[DFT-HSE06] IrAl3 [P42/mnm]: calculated bandgap energy = 0.00 eV
[DFT-HSE06] Tl2BiAsTe4 [#10]: calculated bandgap energy = 0.32 eV
[DFT-HSE06] Cs3CeDy3Se8 [#166] (remark: 4f levels left out): calculated bandgap energy = 1.93 eV
[DFT-HSE06] Pd2Te3 [#164]: calculated bandgap energy = 0.00 eV
[DFT-HSE06] CrV(PO4)2F2 [#2]: calculated bandgap energy = 1.67 eV
[DFT-HSE06] Rb2YF5 [#62]: calculated bandgap energy = 8.90 eV
[DFT-HSE06] K2(PF6)Br [#12]: calculated bandgap energy = 5.95 eV
[r²SCAN+rVV10] C8H10CdClN5O2S2 [P21]: calculated bandgap energy = 2.55 eV
[DFT-r2SCAN] BaAu2ZnIn [#119]: calculated bandgap energy = 0.00 eV
[DFT-HSE06] PdCr2Te4 [#227]: calculated bandgap energy = 0.00 eV
[DFT-HSE06] FrHg3F7 [#12]: calculated bandgap energy = 2.92 eV
[r²SCAN+rVV10] Rb2SeBr4 [#139]: calculated bandgap energy = 2.01 eV
[DFT-r2SCAN] RbBeUS4 [#11]: calculated bandgap energy = 0.20 eV
[DFT-HSE06] NaMnI4 [#12]: calculated bandgap energy = 0.00 eV
[DFT-r2SCAN] Li2Ti2CoRhSn2 [P-4m2]: calculated bandgap energy = 0.93 eV
[DFT-HSE06] Al5Sb3Po3 [#25]: calculated bandgap energy = 0.79 eV
[DFT-HSE06] NiAl2TeO6 [C2/c]: calculated bandgap energy = 3.90 eV
[DFT-HSE06] Y4ScP5 [I4/m]: calculated bandgap energy = 0.00 eV
[DFT-HSE06] NaSmCl4 [#2] (remark: 4f levels left out): calculated bandgap energy = 5.70 eV
[DFT-r2SCAN] ZrRuRhPt [#47]: calculated bandgap energy = 0.00 eV
[DFT-HSE06] Ag3AsS4 [#121]: calculated bandgap energy = 1.51 eV
[DFT-HSE06] Gd3(BO3)2F3 [C2/c]: calculated bandgap energy = 7.36 eV
[DFT-r2SCAN] Rb3TeO3F3 [#146]: calculated bandgap energy = 3.51 eV
[DFT-HSE06] Rb3BrF2 [#71]: calculated bandgap energy = 5.80 eV